DFT-r2SCAN run on BaTeS3 in Pnma, (001) surface, 22.0 Å film finished: calculated energy gap = 2.2 eV
DFT-PBEsol run on trigonal CdAgNaSe2(11-20) surface in P3m1, trigonal, slab thickness = 8.7 Å finished: calculated energy gap = 1.2 eV